Calculated properties

r²SCAN run on PbRe47 (P-62m, hexagonal) finished: magnetic moment per atom = 0.0 μ_B/atom
r²SCAN run on Al5NiTi (P4/mmm, tetragonal), point defect He_i finished: ΔM_tot of the cell on adding one He atom = 0.00 Bohr magnetons
r²SCAN run on GaCu2Ba(0001) surface (R-3m, rhombohedral) finished: vacuum work function = 2.0 eV
r²SCAN run on Zr3Cu4Si6 (I4/mmm) finished: ρ = 5.95 g/cm^3, ΔE vs. competing phases = -13 meV/atom, atomization energy per atom = 5.20 eV atom⁻¹, total DOS at the Fermi energy = 0.21 per eV per atom
r2SCAN+U run on VNaTeO6 (P3, trigonal) finished: magnetic moment per atom = 0.0 μ_B/atom
PBEsol run on AgPdLa2 (Amm2, orthorhombic) finished: volume per atom = 26 A^3/atom
r²SCAN run on RhHo2Si3 (P6_3/mmc, hexagonal) finished: ρ = 7.68 g/cm^3, ΔE vs. competing phases = -35 meV/atom, total DOS at the Fermi energy = 0.25 per eV per atom
r²SCAN run on K4Ti2(PO4)F9 (P21/c) finished: magnetic moment per atom = 0.0 μ_B/atom